First-principles data

orthorhombic Mg₂CoV₂O₈ [Cmce] | r2SCAN+U | elastic constant (C11) 205 GPa | elastic constant (C12) 66.0 GPa | elastic constant (C13) 82.9 GPa | elastic constant (C22) 233 GPa | elastic constant (C23) 84.6 GPa | elastic constant (C33) 215 GPa
BaMgAlSi2 [I-4m2] | r2SCAN meta-GGA | elastic constant (C11) 116 GPa | elastic constant (C12) 28.5 GPa | elastic constant (C13) 38.0 GPa | elastic constant (C33) 61.2 GPa | elastic constant (C44) 39.2 GPa | elastic constant (C66) 50.7 GPa